First-principles data

| formula | symmetry | system | theory | remark | mean electron effective mass [electron masses] | measured |
|---|---|---|---|---|---|---|
| ordered ZnSe0.5Te0.5 | #3 | - | DFT (PBEsol) | - | 0.06 | - |
| O7TaY3 | #63 | 16 GPa | DFT (PBEsol) | doubtful | 1.18 | - |
| BrCdCsI2 | #5 | - | DFT-LDA | - | 0.37 | - |
| ordered Ge0.5Sn0.5Se2 | - | two-dimensional crystal, biaxial strain ε∥ = +1.6% | DFT (PBE) | doubtful: the result may have an error that comes from the set-up or the analysis | 0.35 | - |
| BiNaSe2 | #160 | - | DFT (PBE) | - | 0.50 | - |
| ordered AgGa0.5Al0.5O2 | #12 | 5 GPa | DFT (PBEsol) | - | 0.26 | - |
| cubic perovskite AlO3Y | #221 | 2.5 GPa | DFT (PBEsol) | - | 0.45 | - |
| ordered W0.5Mo0.5O3 | #99 | - | r2SCAN meta-GGA | doubtful | 0.26 | - |
| MgO3Zn2 | #186 | 6 GPa | PW91 | - | 0.23 | - |
| SnSi2C3 | Cm | +1.5% biaxial strain in the (001) plane | DFT (PBE) | - | 0.32 | - |
| AlB2N3 | Imm2 | +0.75% shear strain between [010] and [001] | mBJ | - | 0.43 | - |
| 10H-CSi | #156 | 5 GPa | GLLB-SC | - | 0.48 | CSi (α, P63mc) at ambient pressure: electron mass 0.6 m_e (averaged effective mass) |
| LuO3Y | #156 | (0001)-plane biaxial strain: +1.5% | DFT (PBE) | - | 0.43 | - |
| InAl4P5 | R3m | -1% uniaxial strain along [0001] | SCAN | doubtful: the differences between the cells may be largely numerical noise or rounding | 0.34 | - |
| CaCdF4 | #123 | (100)-plane biaxial strain: -1.6% | revPBE | - | 0.53 | - |
| BiNbO6Pb2 | #25 | - | DFT (PBE) | - | 0.58 | - |